{"compound": "Hf2ZrTiTe8", "system": "neutral Hf vacancy in a sheet, 36-atom cell", "method": "DFT (PBEsol)", "work function φ [eV]": 5.10}
{"compound": "beta-C₂CdO₄", "method": "HSE06 hybrid DFT", "calculated maximum gap around the Fermi energy [eV]": 5.241, "calculated HOMO-LUMO gap [eV]": 5.241}
{"compound": "CdHf₂MgPt₃", "space_group": "Pm", "method": "HSE06 hybrid DFT", "calculated energy band gap [eV]": 0.00}
{"compound": "C₅TiZr₄", "space_group": "I4/mmm", "method": "PET-OMat-S (machine-learned potential)", "bulk modulus B0 [GPa]": 216}
{"compound": "LuCuSi", "space_group": "P63/mmc", "system": "(11-20) surface, 6.1 Å film", "method": "N12", "remark": "doubtful: it includes the strain energy of another functional's geometry", "surface energy σ [J/m²]": 2.00}
{"compound": "Al₂CoCu₂", "space_group": "I4mm", "method": "r2SCAN+rVV10", "net magnetic moment μ [μB/atom]": 0.15}
{"compound": "Al₃As₃In₂P₂(100) surface", "space_group": "C2", "system": "18.2 Å thick", "method": "HSE06 hybrid DFT", "calculated energy band gap [eV]": 1.82}
{"compound": "AcBiCd₂O₆", "space_group": "R3", "system": "substitutional Ga on the Cd site (Ga_Cd) (site 2 of 2), 1 out of 6", "method": "HSE06 hybrid DFT", "remark": "doubtful", "net μ_spin per cell [μ_B]": 0.500, "max. atomic spin moment ms [μ_B]": 0.098}
{"compound": "NiPS", "space_group": "P2₁/c", "method": "MACE-MPA-0 (machine-learned potential)", "remark": "without LO-TO splitting", "ω_max(Γ) [cm-1]": 363}
{"compound": "At₅Cs₂Li₃(010) surface", "space_group": "C2/m", "system": "9.6 Å thick", "method": "HSEsol", "ionization energy [eV]": 6.06}
{"compound": "Cd₂Pb₄SSeSn₆Te₁₀", "space_group": "P1", "method": "DFT (PBEsol)", "average volume per atom [Å³ per atom]": 30.0}
{"compound": "HgPo", "space_group": "P3₁21", "system": "substitutional Ga on the Hg site (Ga_Hg), 1 out of 12", "method": "r2SCAN meta-GGA", "calculated HOMO-LUMO gap [eV]": 0.000}